DFT results

r2SCAN predicts that an In atom (bonded to 6 O; 3.92 Å from the defect) at an O vacancy holding two H (charge +2; as one H on metal and a hydroxyl; the missing O was bonded to 1 In and 2 Ga; nearest metals Ga at 1.9 Å, Ga at 2.1 Å, In at 2.3 Å, Zn at 2.9 Å and Zn at 3.1 Å) in amorphous InGaZnO4 (remark: not checked against measurements; a learned potential made the glass; includes a lasting rearrangement of the glass; without the cell's charged background, about 0.2 eV higher per unit of positive charge; with the core hole its sign may differ) has an initial-state In 1s binding-energy shift (relative to its element's mean in the defect-free film) of -0.34 eV and an initial-state In 1s binding-energy shift (relative to the same atom without the defect) of 0.25 eV.